Simulation summary

compound  space group  method  result
Pb2Cu10O4(SeO3)4Cl7  Cm  r2SCAN+rVV10  net magnetization 0.052 T
Sr2PtAmO6  P21/c  r2SCAN meta-GGA  net magnetization 0.42 T
LiLa2Fe2Po2O12  P3  r2SCAN+U  net magnetization 0.40 T
AgCu2MnS4  I-42m  r2SCAN meta-GGA  net magnetization 0.15 T; Fermi-level spin polarization 97 %
Tl2Cu3RhF12  C2/m  r2SCAN meta-GGA  net magnetization 0.083 T; Fermi-level spin polarization -20 %
Co2NiAl  I-4m2  r2SCAN meta-GGA  net magnetization 0.99 T; Fermi-level spin polarization -58 %
Ti2Zn2Al  Cmmm  r2SCAN meta-GGA  net magnetization 0.26 T; Fermi-level spin polarization -2 %
Rb2BaCr3F12  R-3m  r2SCAN+U  net magnetization 0.40 T; Fermi-level spin polarization 100 %
ScCrNi4  F-43m  r2SCAN meta-GGA  net magnetization 0.87 T; Fermi-level spin polarization -40 %
Sc6MnAl2  P-62m  r2SCAN meta-GGA  net magnetization 0.064 T; Fermi-level spin polarization -15 %
KPuSnTe3  P21/m  r2SCAN+rVV10  net magnetization 0.26 T
La4Ge2Te  I-42d  r2SCAN meta-GGA  net magnetization 0.087 T; Fermi-level spin polarization 18 %